With r2SCAN-D4//ωB97X-D3(BJ), we obtain for the gas-phase reaction Si(CH3)3(N(CH3)2) + cyclo[OSiH2OSiH2OSiH2] → Si(CH3)3(OSiH2OSiH2OSiH2N(CH3)2) (second reactant: a molecular model of a siloxane ring of three Si; surface modeled: silica) (remark: not checked against measurements) a ΔH_r(T = 298 K) of -52.1 kJ/mol.